When substitutional La on the Hf site next to substitutional C on the O site in ordered Hf0.5Zr0.5O2 in Pc (polar orthorhombic phase, Hf and Zr in alternate (001) planes, charge 0, spin 1/2, on the O site with 2 Hf and 2 Zr at a mean 2.19 Å, about C1 symmetry, nucleus: La with 7 O at 2.29 to 2.79 Å and 1 C at 2.58 Å, part of the defect, 2.58 Å from the atom with the most spin) is calculated with HSE06 (remark: this charge is never the stable one; the isotropic part lacks core polarization), the eigenvalue of the ¹³⁹La hyperfine interaction tensor with the smallest absolute value is -3.46 MHz, the intermediate-magnitude principal value of the ¹³⁹La hyperfine tensor is -22.8 MHz and the largest-magnitude principal value of the ¹³⁹La hyperfine tensor is -27.6 MHz.

When Sb on La's site in hexagonal La2O3 in P-3m1 (charge -1, spin 1/2, about Cs symmetry, nucleus: La with 7 O at 2.34 to 2.77 Å, 4.03 Å from the atom with the most spin, mean of 2 alike) is calculated with HSE06 (remark: this charge is never the stable one; the isotropic part lacks core polarization), the eigenvalue of the ¹³⁹La hyperfine interaction tensor with the smallest absolute value is 18.3 MHz, the intermediate-magnitude principal value of the ¹³⁹La hyperfine tensor is 18.6 MHz and the largest-magnitude principal value of the ¹³⁹La hyperfine tensor is 27.4 MHz.

When La on Zr's site next to N on O's site in monoclinic ZrO2 in P21/c (charge -1, spin 1/2, on the O site with 4 Zr at a mean 2.21 Å, about C1 symmetry, nucleus: La with 6 O at 2.24 to 2.46 Å and 1 N at 2.44 Å, part of the defect, 2.44 Å from the atom with the most spin) is calculated with HSE06 (remark: this charge is never the stable one; the isotropic part lacks core polarization), the eigenvalue of the ¹³⁹La hyperfine interaction tensor with the smallest absolute value is 93.3 MHz, the intermediate-magnitude principal value of the ¹³⁹La hyperfine tensor is 93.8 MHz and the largest-magnitude principal value of the ¹³⁹La hyperfine tensor is 301 MHz.